{"compound": "Co3Ni4Cu", "space_group": "P4mm", "method": "PET-OMat-S (machine-learned potential)", "elastic tensor component C44 [GPa]": 124.2}
{"compound": "ScInAlN3", "space_group": "P3m1", "method": "PET-OMAD-S (machine-learned potential)", "elastic tensor component C44 [GPa]": 103.6, "isotropic Poisson ratio (VRH)": 0.260, "aggregate compressional wave velocity VP [km/s]": 7.891, "transverse sound velocity vt of the polycrystalline aggregate [km/s]": 4.495, "ΘD (elastic) [K]": 676.0}